DFT results

compound  symmetry  case  functional  remark  result
OH-terminated amorphous Al₂O₃ (7.2 OH nm⁻²)  -  reaction Ru(cymene)(chd) → Ru(cymene)* + chd (Ru(cymene)(chd) = (1,3-cyclohexadiene)(p-cymene)ruthenium), cell footprint 1.11 nm², gas pressure set to 10 Pa  transition-state theory on rev-vdW-DF2//r2SCAN+rVV10  this method missed its lab check on sticking probabilities; a lower path may exist; crowded by its periodic images; includes a surface proton's move; one patch of a glass that a learned potential made; other bonds change too; the adsorbed product is no minimum; the products lie above the transition state; the saddle may be that of another motion; the slab has a lower form; with estimated vibrations  log10(r_net / s⁻¹) per site at 150 °C, competing reactions neglected -31.2; log10(r_net / s⁻¹) per site at 250 °C, competing reactions neglected -25.3; log10(r_net / s⁻¹) per site at 350 °C, competing reactions neglected -21.2; log10(r_net / s⁻¹) per site at 450 °C, competing reactions neglected -18.3
isolated neutral Ge–Ge diatomic system  -  lowest-lying state found, measured from the free-atom dissociation limit  scalar-relativistic LDA  not checked against measurements  E_int at R = 0.6 Å 892.7 eV; E_int at R = 0.7 Å 523.7 eV; E_int at R = 0.8 Å 293.9 eV; E_int at R = 0.9 Å 168.4 eV; E_int at R = 1 Å 99.94 eV; E_int at R = 1.1 Å 60.78 eV
gas-phase dissociative electron attachment e⁻ + TiF2(NMe2) → TiF2 + NMe2⁻  -  -  r2SCAN-D4//ωB97X-D3(BJ)  not checked against measurements  minimum energy thermochemically required for the reaction at 0 K 3.26 eV
tetragonal (P42/nmc) Hf0.5Zr0.5O2 with Y on 18.8% of the cation sites and compensating vacancies on 4.69% of the O sites  -  stress-free, one quasi-random Hf13Zr13Y6O61 cell  r2SCAN+rVV10  this method missed its lab check; the tetragonal cell is distorted, and is tetragonal only on average; nearer to cubic than to tetragonal  one third of the trace of the static dielectric tensor at fixed strain 29.0; lowest principal static dielectric constant at constant strain 26.0; intermediate principal component of the static permittivity tensor (clamped) 26.7; ε_max^S (static, largest principal value) 34.2
Cu  Fm3̄m  (111) cleavage through a layer of interstitial N, Γ_N = 4.52 nm⁻² (1 per 4 primitive 2D cells), cell charge q = 0, cleaved between atomic planes spaced by 2.06 Å  RPBE on rescaled r2SCAN geometries  not checked against measurements  segregation energy per N atom from the bulk to the relaxed fracture surface (negative for an embrittler) -0.68 eV; relative change in relaxed work of separation with respect to the pure crystal -20.9 %; energy per unit cross-sectional area to cleave into two relaxed surfaces 1.759 J/m^2
amorphous 2:1:1 indium-gallium-zinc oxide  -  O atom (bonded to 1 In, 1 Ga and 2 Zn; 2.87 Å from the defect) at an O vacancy holding two H (charge +2; as one H on metal and a hydroxyl; the missing O was bonded to 1 In, 1 Ga and 1 Zn; nearest metals Ga at 1.8 Å, Zn at 2.1 Å, In at 2.1 Å, Ga at 3.0 Å and Zn at 3.6 Å)  r²SCAN  not checked against measurements; a learned potential made the glass; includes a lasting rearrangement of the glass; without the cell's charged background, about 0.2 eV higher per unit of positive charge; with the core hole its sign may differ  initial-state contribution to the O 1s binding energy shift from the average over O atoms in the defect-free film 0.57 eV; defect-induced initial-state shift in the O 1s binding energy of the same atom 0.27 eV
polar orthorhombic (Pca21) ZrO2 with Y on 6.25% of the cation sites and F on 3.12% of the anion sites  -  stress-free, one quasi-random Zr30Y2O62F2 cell, single domain, axis 1 the long one and 3 along the polarization as counted from fluorite  r2SCAN+rVV10  not checked against measurements  stiffness coefficient C11 363 GPa; stiffness coefficient C22 376 GPa; stiffness coefficient C33 366 GPa; stiffness coefficient C23 125 GPa; stiffness coefficient C13 108 GPa; stiffness coefficient C12 143 GPa
tungsten silicide WSi₂  I4/mmm  Pt_W at the (110) stacking fault, fault vector 1/4[11̄1]  PBEsol on r2SCAN geometries  not checked against measurements  segregation energy at the site closest to the fault plane (negative = bound) 0.329 eV; segregation energy at the lowest-energy site near the fault (negative = bound) -0.328 eV
a-SiCN:H (39 at.% H, Si₃₆N₂₂C₂₈H₅₄)  -  reaction Si-H + H2O → Si-OH + H2 of one molecule with one Si-H bond, one site selected for low TS energy, d(Si–H) = 1.5 Å, attacked Si with 1 H, 1 N and 2 C neighbors, leaving H with 1 Si  PBE0-D3(BJ) on r2SCAN+rVV10 geometries  the same calculation in r2SCAN+rVV10 missed its lab check on reaction energies; the glass is a bond-switching model  reaction energy (relative to the gas-phase molecule and pristine glass, by-product in the gas phase, negative if exothermic) -0.99 eV
H adsorbed on free-standing monolayer 1T-HfSe₂  -  -  rev-vdW-DF2  the same atoms are lower as another defect; such values missed their lab check  transition level (-/+) above E_v 0.50 eV; transition level (-/+) below E_c 0.06 eV; defect level ε(+1/-1) with respect to the vacuum level -5.19 eV
Si₂Ge-back-bonded Ge dangling bond near the interface of SiO₂ with strain-free Si₀.₅Ge₀.₅(001)  -  0.9 Å into the Si0.5Ge0.5 from interface 1, total charge 0, reaction: Ge• + HF → Ge-F + H  r²SCAN  one path at one site in one model; the released atom ends up bonded, not free; not checked against measurements  initial-state energy on the reaction path, measured from the bare neutral dangling bond and isolated HF -0.25 eV; saddle-point energy relative to the neutral dangling bond and HF at infinite separation 0.97 eV; E(separated products) − E(separated reactants) 0.98 eV
paratellurite (O₂Te)  -  As_O  HSE06  -  distance between As and its nearest neighbor O in the +3 charge state 1.77 Å; off-center displacement of As (charge state +3) 1.02 Å; distance between As and its nearest neighbor O in the +1 charge state 1.88 Å; off-center displacement of As (charge state +1) 0.67 Å; distance between As and its nearest neighbor Te in the -1 charge state 2.50 Å; off-center displacement of As (charge state -1) 0.62 Å
ZB AlN containing 41.7% gadolinium (cation basis)  -  fully relaxed Al₂₈Gd₂₀N₄₈ supercell, one special quasi-random structure  HSE06 on r2SCAN+rVV10 geometries  not checked against measurements  ΔE vs. wurtzite (B4) 87.2 meV per formula unit
single Ru atom on freestanding graphene with a H-terminated four-atom hole (one C and its three neighbours), one H on each of 6 rim atoms  -  -  r2SCAN+rVV10  this method missed its lab check; a lower state that displaces an atom of the sheet isn't counted  E_sheet + E_free atom − E_sheet+atom at the most stable site 2.76 eV; E_f at the lowest-energy site (μ_Ru = bulk Ru) 3.91 eV; energy of the most strongly bound site measured from the adatom state on the pristine sheet -1.32 eV
clean Si₀.₅Ge₀.₅(100)-p(2×2) surface with buckled dimers  -  one impact of a neutral 25 eV Ar atom, incident along the normal, aimed at a point 0.1 Å from the middle of the widest gap between the top atoms, on a line that passes 0.51 Å from Ge 2.9 Å below the top and 1.52 Å from Ge 4.3 Å below the top, slab at 0 K, depths below the host's highest atom, negative above it  r2SCAN molecular dynamics  one trajectory, not a mean  rise in potential energy 206.6 fs into the simulation 11.77 eV; rise in potential energy 500.4 fs into the simulation 7.60 eV
fluorinated silica glass (SiOF) at 7 at.% F (simulated as Si₃₆F₈O₆₈)  -  reaction Si-F + NH3 → Si-NH2 + HF of one molecule with one Si-F bond, for one representative 1.58 Å bond, attacked Si with Si–F 1.58 Å and Si–O 1.60, 1.62 and 1.62 Å, leaving F bonded to 1 Si  transition-state theory on r2SCAN+rVV10  not checked against measurements; the glass is a bond-switching model; no tunnelling or back reaction  log₁₀(k_0/s⁻¹) at 25 °C, with the zero-point term absorbed into the prefactor k_0 11.4; base-10 logarithm of the unimolecular rate constant in s⁻¹ for reaction of the pre-reactive complex at 400 °C 1.0; log10 of the rate in s⁻¹, normalized per bond, at the equilibrium gas loading for 1 bar and 400 °C -1.6; log₁₀(k_0/s⁻¹) at 400 °C, with the zero-point term absorbed into the prefactor k_0 10.8; base-10 logarithm of the unimolecular rate constant in s⁻¹ for reaction of the pre-reactive complex at 900 °C 4.9; log10 of the rate in s⁻¹, normalized per bond, at the equilibrium gas loading for 1 bar and 900 °C 1.4
diamond cubic Si  Fd-3m  Te on Si's site next to a vacancy of Si, net spin 1 μB at charge -1 and 0 μB at charge -2  HISS  it has rearranged away from the named sites  mass-weighted lattice relaxation ΔQ between the -1 and -2 charge states 10.09 amu^½ Å; maximum ionic displacement between the -1 and -2 charge states 0.83 Å
the gas-phase reaction HfCp(NMe2)3 + H2O → Hf(NMe2)3(OH) + CpH  -  -  ωB97M(2)//PBE0-D3(BJ)  not checked against measurements  reaction enthalpy change, ΔH_rxn (298 K) 31.2 kJ/mol
reaction CuCl* → Cu* + Cl* on Al-terminated θ-CuAl2(001) precovered with 21.9 Cu per nm²  -  cell cross-section 1.46 nm^2  RPBE//rev-vdW-DF2  the layer has a lower arrangement that the search missed; the surface itself rearranges; the layer rearranges into a lower form than its reference; the layer is metastable; no saddle was found on the path; a reactant or product has no intact minimum  E_max of the proposed path vs. gas-phase reactant -2.06 eV
Si₄₀C₄₄H₆₀ model of a-SiC:H at 42 at% H  -  reaction Si-C + HF → Si-F + H-C of one molecule with one Si-C bond, at one 1.92 Å bond picked as typical, with the attacked Si bonded to 4 C, and the leaving C to 2 H and 2 Si at angles of 103°, 109° and 120° to the bond, at the transition state  r2SCAN+rVV10  the glass is a bond-switching model; the highest of 2 saddles  imaginary wavenumber ν̃‡ with the spectator glass atoms fixed 218 cm^-1; d(Si–C) between the attacked and leaving atoms 2.91 Å; interatomic distance from the attacked Si center to the F of the reacting molecule 2.34 Å; separation of the migrating hydrogen from the molecule-derived fluorine 2.20 Å; leaving C–transferred H separation 1.08 Å
reaction Ni(Me-amd)* → Ni* + Me-amd* on Al/Ni-terminated NiAl(110) precovered with 4.3 CN per nm²  -  0.94 nm² cell, Me-amd: N,N'-dimethylacetamidinate  RPBE//rev-vdW-DF2  the layer rearranges into a higher form than its reference, and a lower one may exist; the saddle has no imaginary mode on a rigid slab; the search may have missed a lower arrangement of the layer  reverse activation barrier from the separately adsorbed products 0.78 eV
CSi  P6₃mc  3SSF (5,3) on (0001), polytype 4H (Ramsdell), Zhdanov stacking sequence running towards the Si face  PBEsol on r2SCAN geometries  not checked against measurements  fault energy per unit area 16.4 mJ/m²
defect complex V_O + 2 H near the heterointerface of an amorphous Al₂O₃ film on amorphous InGa₃Zn₂O₈  -  z = 0.3 Å into amorphous InGa₃Zn₂O₈, with z = 0 at interface 1  TASK  one site in one model; the glass itself may hold the carrier; the same calculation in HSE06 missed its lab check  ε(+2/0) − E_VBM, a-InGa₃Zn₂O₈ 2.42 eV
Ta6S  P-1  r2SCAN structure, axes a < c < b  HSE06 + Boltzmann transport with a constant relaxation time  the same calculation in r2SCAN missed its lab check on Hall coefficients for a constant mean free path; the mean Hall coefficient's sign depends on the scattering that is assumed  direction-averaged ordinary low-field Hall coefficient R_H at 295 K (negative for electrons) -8.55 ×10⁻¹⁰ m³/C
bare TiN(100) surface  -  reaction WF6 → WF5* + F*, cell footprint 1.16 nm², gas pressure set to 10 Pa  transition-state theory on r2SCAN+rVV10  this method missed its lab check on sticking probabilities; the path was followed in a higher electronic state  k_B T² d ln k/dT for the reaction from the adsorbed state at 250 °C 0.53 eV; log10 of the pre-exponential factor for the reaction from the adsorbed state in s⁻¹ at 250 °C 13.1; log10[k(250 °C)/s⁻¹] for the adsorbed precursor state reacting 8.0; common logarithm of the rate coefficient for the reverse process (per second) at 250 °C -5.9; lg of the reactive collision probability at the surface at 250 °C 0.0
gas-phase ion-pair formation e⁻ + Zr(CH2Ph)Cl3 → Zr(CH2Ph)Cl2⁺ (rearranged) + Cl⁻ + e⁻  -  -  r2SCAN-D4//ωB97X-D3(BJ)  not checked against measurements  minimum energy thermochemically required for the reaction at 0 K 7.17 eV
monoclinic (P21/c) HfO₂ with Al on 6.25% and Ce on 3.12% of cation sites and compensating vacancies on 1.56% of O sites  -  fully relaxed Hf₂₉Al₂CeO₆₃ supercell, one special quasi-random structure  r2SCAN+rVV10  -  one third of the trace of the static dielectric tensor at fixed strain 18.1; lowest principal static dielectric constant at constant strain 15.5; intermediate principal component of the static permittivity tensor (clamped) 19.1; ε_max^S (static, largest principal value) 19.6
Mo(PF₂)₂* dissociation into Mo(PF₂)* and PF₂* on Mo(110)  -  -  harmonic transition-state theory on rev-vdW-DF2  this method missed its lab check on barriers; only an estimate, as no saddle converged; a reactant or product has no intact minimum  log10(k_rev/s⁻¹) at 300 °C, per site at unit coverages 8.5
model native oxide of Cu: Cu₂O(100), bridging OH coverage 5.6 per nm²  -  MoCl5 adsorbed on a full inhibitor layer of bis(dimethylamino)dimethylsilane (bound by SiMe2(NMe2)2 + H* → SiC4H12N* + C2H7N; 1.4 per nm²), simulation cell cross-section 1.43 nm²  transition-state theory on HSE06-D3(BJ)//r2SCAN+rVV10  not checked against measurements; its electronic state is in doubt; with estimated vibrations  Arrhenius E_a for molecular desorption at 400 °C 2.13 eV; log10 k_des (k_des in s⁻¹) for desorption of the intact molecule at 250 °C -3.6; log10 k_des (k_des in s⁻¹) for desorption of the intact molecule at 400 °C 1.0; log10 k_des (k_des in s⁻¹) for desorption of the intact molecule at 550 °C 3.9
amorphous 5:1:6 indium-gallium-zinc oxide  -  In atom (bonded to 5 O at 2.08 to 2.26 Å), defect-free, melt-quenched sample 4  r²SCAN  such values missed their lab check, which had only other elements; a learned potential made the glass; the sign means little, as η is near 1  nuclear quadrupole interaction constant C_Q(¹¹⁵In) 136 MHz; EFG asymmetry parameter η 0.94
HCO(ad) → CH(ad) + O(ad) on β-Mo₂N(001) (Mo/N-terminated)  -  -  rev-vdW-DF2  not checked against measurements  ΔE_rxn (species adsorbed separately) -0.97 eV
tungsten interstitial in amorphous Ti₄₂Si₈N₅₀  -  seeded in the largest open-volume sites and relaxed, site-averaged  r²SCAN  a learned potential made the glass  Q_B(W), relaxed site 0.98 e; Bader volume of W at rest 16.2 Å^3; atomic magnetic moment of W at a local energy minimum 0.0 Bohr magnetons; d_min(W–X) at rest, X = any neighbouring atom 2.00 Å